Computed values

crystal	system	theory	remark	result
clean (0001) facet of Ru	reaction Hf(NO3)4 → HfN4O12* (with its ring open) at a full inhibitor layer of bis(dimethylamino)dimethylsilane (bound by SiMe2(NMe2)2 → SiC6H17N2* + ½ H2; 1.9 per nm²), less one molecule per cell,, 10 Pa gas pressure, 1.57 nm² cell	transition-state theory on rev-vdW-DF2//r²SCAN+rVV10	not checked against measurements; an upper limit; with estimated vibrations	log10 of the reaction probability per collision (250 °C) 0.0
gas-phase ligand exchange between NbF₅ and Si₂H₆ to form NbHF₄ and SiH₃SiH₂F	-	transition-state theory with Eckart tunneling on ωB97M-V//ωB97X-D3(BJ)	not checked against measurements	log10 of the reaction probability per collision (100 °C, high-pressure limit) -14.9; log10 of the reaction probability per collision (200 °C, high-pressure limit) -12.7; log10 of the reaction probability per collision (300 °C, high-pressure limit) -11.3; log10 of the reaction probability per collision (400 °C, high-pressure limit) -10.3
the gas-phase ligand exchange MoOF4 + Si2H6 → MoH(O)F3 + SiH3SiH2F	-	transition-state theory with Eckart tunneling on ωB97M-V//ωB97X-D3(BJ) (ωB97X-V for some structures)	not checked against measurements	log10 of the reaction probability per collision (100 °C, high-pressure limit) -15.7; log10 of the reaction probability per collision (200 °C, high-pressure limit) -13.4; log10 of the reaction probability per collision (300 °C, high-pressure limit) -11.8; log10 of the reaction probability per collision (400 °C, high-pressure limit) -10.8
clean (110) facet of Mo	reaction Mo(PhEt)2 → C16H19Mo* + H* (by C-H scission; Mo(PhEt)2 = bis(ethylbenzene)molybdenum) at a full inhibitor layer of bis(dimethylamino)dimethylsilane (bound by SiMe2(NMe2)2 → SiC6H17N2* + ½ H2; 2.0 per nm²), 10 Pa gas pressure, 1.54 nm² cell	transition-state theory on optB88-vdW//r²SCAN+rVV10	not checked against measurements; a structure isn't fully relaxed; the inhibitors move aside, over an unknown barrier; with estimated vibrations	log10 of the reaction probability per collision (250 °C) -8.6
gas-phase ligand exchange between Rh(CH₂CHCH₂)(CO)₂ and AlCl₃ to form RhCl(CO)₂ and Al(CH₂CHCH₂)Cl₂	-	transition-state theory with Eckart tunneling on ωB97M-V//ωB97X-D3(BJ)	not checked against measurements; in ωB97M-V at 300 °C it's limited by the products' separation, so only an upper bound; overstated, as the saddle lies below the reactants	log10 of the reaction probability per collision (100 °C, high-pressure limit) -21.0; log10 of the reaction probability per collision (200 °C, high-pressure limit) -16.2; log10 of the reaction probability per collision (300 °C, high-pressure limit) -13.1; log10 of the reaction probability per collision (400 °C, high-pressure limit) -10.9
amorphous Al₂O₃ surface with an OH density of 7.2 nm⁻²	reaction [C6H6N]* + Mo(NtBu)2(NMe2)2 → NMe2* + [C6H6N]Mo(NtBu)2(NMe2) (Mo(NtBu)2(NMe2)2 = bis(tert-butylimido)bis(dimethylamido)molybdenum) at a full inhibitor layer of aniline (bound by aniline + OH* → C6H6N* + H2O; 4.5 per nm²), 10 Pa gas pressure, 1.11 nm² cell	transition-state theory on r²SCAN+rVV10	not checked against measurements; a higher saddle may lie on the way; a surface atom is drawn up, over an unknown barrier; an inhibitor lifts off the surface, over an unknown barrier; from a constrained structure, not a true saddle; includes a rearrangement of the surface; one patch of a glass that a learned potential made; the slab has a lower form; the top may be a constrained point on the way into the layer; with estimated vibrations	log10 of the reaction probability per collision (250 °C) -36.7
gas-phase reaction HfCl4 + cyclo[NHSiH2NHSiH2] → Hf(cyclo[NSiH2NHSiH2])Cl3 + HCl	second reactant: a molecular model of a silazane ring of two Si; surface modeled: silicon nitride	transition-state theory with Eckart tunneling on ωB97M-V//ωB97X-D3(BJ)	not checked against measurements; a structure keeps a stray imaginary mode	log10 of the reaction probability per collision (100 °C, high-pressure limit) -11.4; log10 of the reaction probability per collision (200 °C, high-pressure limit) -10.1; log10 of the reaction probability per collision (300 °C, high-pressure limit) -9.2; log10 of the reaction probability per collision (400 °C, high-pressure limit) -8.6
bare TiN(100)	reaction [C2H6N]* + Ru(EtCp)(dmpd) → dmpd* + [C2H6N]Ru(EtCp) (Ru(EtCp)(dmpd) = (2,4-dimethylpentadienyl)(ethylcyclopentadienyl)ruthenium) at a full inhibitor layer of bis(dimethylamino)dimethylsilane (bound by SiMe2(NMe2)2 → SiC4H12N* + C2H6N*; 1.1 per nm²), 1.78 nm² cell, gas at 10 Pa	transition-state theory on r²SCAN+rVV10	not checked against measurements; a higher saddle may lie on the way; a structure isn't fully relaxed; an upper limit; from a constrained structure, not a true saddle; the true top may be higher; with estimated vibrations	log10 of the reaction probability per collision (250 °C) -34.7